Task: estimate the r2SCAN meta-GGA result for a Be(Ga)-V(Ga) pair in wurtzite gallium nitride [P6_3mc, #186] (remark: Be_Ga–v_Ga can rearrange into a lower defect).
Answer: binding energy Eb (energy released on pairing) for Be(Ga)^1- + V(Ga)^0 -> (Be(Ga)–V(Ga))^1- 0.18 eV, binding energy Eb (energy released on pairing) for Be(Ga)^1- + V(Ga)^1- -> (Be(Ga)–V(Ga))^2- -0.10 eV and binding energy Eb (energy released on pairing) for Be(Ga)^1- + V(Ga)^2- -> (Be(Ga)–V(Ga))^3- -0.40 eV

Q: What does r2SCAN+rVV10 give for Br3RhTe6 (11-20) [R-3c, #167] (outermost layer Br, subsurface Te2Br2)?
A: The γ_surf is 0.18 J/m^2.